compound & system & theory & remark & result \\
\hline
reaction MoH(EtCp)2* → MoH(EtCp)* + (EtCp)* on Mo(110) & - & optB88-vdW//rev-vdW-DF2 & this method puts whole depositions too far uphill & reaction energy with each species adsorbed separately -0.19 eV \\
bare Ru(0001) & reaction RuO4 → RuO3* + O* at a full inhibitor layer of benzotriazole (bound by benzotriazole → C6H5N3*; 1.9 per nm²), less one molecule per cell,, 1.57 nm² cell & r2SCAN+rVV10 & not checked against measurements & reaction energy with the products still adsorbed, referenced to the separated reactants -5.20 eV \\
hydrogen-passivated (2×1) reconstruction of the silicon (001) surface, outside the reaction site & reaction Si2H5* + H* → SiH2* + SiH4(g) (elimination from an adsorbed fragment; the group's SiH3 leaves with the other site's H, and its Si atom bonds to that site) at the two atoms of one dimer (Si-Si2H5 and Si-H), 2.36 nm² supercell & HSE06-D3(BJ)//r2SCAN+rVV10 with a CCSD(T) cluster correction & not checked against measurements & E$_{rxn}$ to fully separated products 1.44 eV; energy change of reaction up to the adsorbed products 1.14 eV; desorption energy E$_{des}$ (gaseous product) 0.30 eV \\
a-SiO$_{2}$ with a surface OH coverage of 4.1 per nm² & reaction Ru(tmm)(CO)3 → Ru(tmm)(CO)2* + CO (Ru(tmm)(CO)3 = tricarbonyl(trimethylenemethane)ruthenium) at a full inhibitor layer of CF3COOH (bound by CF3COOH + OH* → C2O2F3* + H2O; 3.4 per nm²), surface cell area 1.45 nm² & optB88-vdW//r2SCAN+rVV10 & not checked against measurements; one patch of a glass that a learned potential made; the separated products may be too high; the slab has a lower form & ΔE$_{rxn}$ (separated reactants → separated products) 1.47 eV \\
a-HfO$_{2}$ with a surface OH coverage of 6.7 per nm² & reaction Hf(NMe2)4 → HfC8H24N4(H)* (in which the surface's O-H bond parts, with what it took from the surface in brackets; Hf(NMe2)4 = tetrakis(dimethylamido)hafnium) at a full inhibitor layer of chlorotrimethylsilane (bound by SiMe3Cl + H* → SiC3H9* + HCl; 2.5 per nm²), surface cell area 1.19 nm² & HSE06-D3(BJ)//r2SCAN+rVV10 & not checked against measurements; a product has no bond to the surface, and might desorb; one patch of a glass that a learned potential made & reaction energy with the products still adsorbed, referenced to the separated reactants -0.76 eV \\
clean Cu(111) surface & reaction [C4H10O3P]* + HfCl4 → Cl* + [C4H10O3P]HfCl3* at a full inhibitor layer of butylphosphonic acid (bound by BuPO3H2 → PC4H10O3* + ½ H2; 5.4 per nm²), surface cell area 1.48 nm² & optB88-vdW//r2SCAN+rVV10 & not checked against measurements; includes a rearrangement of the surface & reaction energy with the products still adsorbed, referenced to the separated reactants 0.02 eV \\
SiCl$_{3}$F_ad → SiCl$_{3}$_ad + F_ad on RhSi(011) (MnP-type, Si-terminated, axes b < a < c) & - & optB88-vdW//rev-vdW-DF2 & not checked against measurements & reaction energy with each species adsorbed separately -1.10 eV \\
otherwise clean Si$_{0.75}$Ge$_{0.25}$(001)(2×1) of an unrelaxed epilayer lattice-locked to silicon, −1.0% biaxial strain & reaction Cl* + H* → HCl(g) (recombinative desorption) at neighbouring atoms of two dimers in one row (Si-Cl and Ge-H), 2.36 nm² supercell & r2SCAN+rVV10 & not checked against measurements; one random arrangement of the alloy & E$_{rxn}$ to fully separated products 2.19 eV \\
TiN(100) (clean surface) & reaction C5H13O2Si* + H2 → C5H14O2Si + H* at a full inhibitor layer of trimethoxy(propyl)silane (bound by Si(nPr)(OMe)3 → SiC5H13O2* + CH3O*; 1.7 per nm²), surface cell area 1.78 nm² & r2SCAN+rVV10 & this method missed its lab check on layers' densities and losses & ΔE$_{rxn}$ (separated reactants → separated products) 2.23 eV \\
Mo–I bond cleavage in adsorbed MoI, leaving Mo* and I*, on tetragonal MoSi$_{2}$(112) with Si termination & - & rev-vdW-DF2 & this method puts whole depositions too far uphill & reaction energy with each species adsorbed separately 0.73 eV \\